Compound & Symmetry & System & Theory & Remark & Result \\
\hline
hexagonal NbWMo$_{2}$Se$_{8}$ & P$\bar{6}$m2 & uniaxial [1$\bar{1}$00] strain of -1.5% & r²SCAN+rVV10 & - & DOS within ~0.4 eV of E$_{F}$ 0.228 states/eV per atom \\
hexagonal Ta$_{2}$V$_{3}$Si & P6$_{3}$/mmc & - & PBEsol & - & DOS within ~0.4 eV of E$_{F}$ 0.986 states/eV per atom \\
monoclinic CrMoN$_{2}$ & Cc & - & LDA & doubtful & DOS within ~0.4 eV of E$_{F}$ 0.510 states/eV per atom \\
ZrTi3N4 & Cmmm & +3% uniaxial strain along [100], other dimensions held & r2SCAN & - & DOS within ~0.4 eV of E$_{F}$ 0.407 states/eV per atom; elastic strain energy 13.17 meV per atom; uniaxial stress (tension positive) 13.68 GPa \\